r²SCAN+rVV10 predicts that a P-for-Al substitution in ordered In0.75Al0.25As in P-43m (ordered alloy) has a distance from the P atom to its nearest neighbour, As (charge 0) of 2.37 Å and a displacement of the P atom from the lattice site (charge 0) of 1.39 Å.
LAK predicts that ReGa3 in P42/mnm (r2SCAN structure) has a ballistic conductance per area (across the (001) plane) of 0.250 ×10¹⁵ S/m², a ballistic conductance per area (across the (100) plane) of 0.239 ×10¹⁵ S/m², a ballistic conductance per area (across the (110) plane) of 0.217 ×10¹⁵ S/m², a ballistic conductance per area (across the (101) plane) of 0.241 ×10¹⁵ S/m² and a ballistic conductance per area (across the (111) plane) of 0.238 ×10¹⁵ S/m².
GGA-PBEsol gives Os grown pseudomorphically on Ta(110) (remark: the same calculation in r2SCAN+rVV10 missed its lab check on wetting) an energy per atom to add monolayer 1 from the unstrained bulk metal (negative if it wets) of 0.25 eV, an energy per atom to add monolayer 2 from the unstrained bulk metal of 0.93 eV, an energy per atom to add monolayer 3 from the unstrained bulk metal of 0.55 eV, a change in surface energy from the first monolayer, against the bulk metal of 0.53 J/m², a binding energy per atom of the first monolayer against free atoms (positive if bound) of 9.21 eV and an energy per atom to bury the first monolayer under the substrate's top layer of -0.25 eV.
scalar-relativistic r²SCAN gives a single gas-phase pair of neutral B and Ni atoms (lowest-energy state found, classical scattering from the repulsive branch, as a function of c.m. collision energy) (remark: not checked against measurements) a momentum-transfer cross section (at 100 eV) of 1.71 Å², a momentum-transfer cross section (at 300 eV) of 0.993 Å², a momentum-transfer cross section (at 1000 eV) of 0.444 Å² and a momentum-transfer cross section (at 3000 eV) of 0.180 Å².